Computed values

Q: What does HSE06 (relaxed in HSE06) give for F on O's site in amorphous InGaZnO4 (cooled at 270 K/ps) (at an O site originally bonded to Ga at 1.87 Å, Zn at 2.03 Å, Zn at 2.05 Å, In at 2.26 Å) (remark: a learned potential made the glass; not checked against measurements; one site in one model; includes a lasting rearrangement of the glass)?
A: The (+/-) level's depth below the conduction band minimum is -0.46 eV.